Computed values

According to PW91, RuSi₂ (Fm3̄m, No. 225) has an electronic density of states at the Fermi level N(EF) of 0.932 states/eV per atom.

According to DFT-PBE, NiPdSi₂ (P2₁, No. 4) has an electronic density of states at the Fermi level N(EF) of 0.254 states/eV per atom.

At the DFT (r2SCAN) level, NiAs-type AuSn shows an electronic density of states at the Fermi level N(EF) of 0.313 states/eV per atom and an average Fermi velocity of 11.90 10⁵ m/s.

At the DFT (LDA) level, CoNiSi (F4̄3m, No. 216) (cell parameters taken from PtNiSi) shows an electronic density of states at the Fermi level N(EF) of 2.124 states/eV per atom, an average Fermi velocity of 1.428 10⁵ m/s, a spin polarization near EF of -74.44 % and a highest spin magnetic moment among all atomic sites of 1.396 Bohr magnetons.

According to RPBE, CsAu₄Se₃ (P4/mmm, No. 123) has an electronic density of states at the Fermi level N(EF) of 0.361 states/eV per atom.

According to DFT-PBE, Ni₂GeSi (Pmc2₁, No. 26) (under biaxial strain of -1.5% in the (001) plane) has an electronic density of states at the Fermi level N(EF) of 0.280 states/eV per atom.

At the DFT (r2SCAN) level, CoPtGeSi (Pm, No. 6) shows an electronic density of states at the Fermi level N(EF) of 0.174 states/eV per atom.

According to DFT-PBE, VWC₂ (P6̄m2, No. 187) (+4.5% [11̄00]/[0001] shear strain) has an electronic density of states at the Fermi level N(EF) of 0.534 states/eV per atom and an average Fermi velocity of 4.689 10⁵ m/s.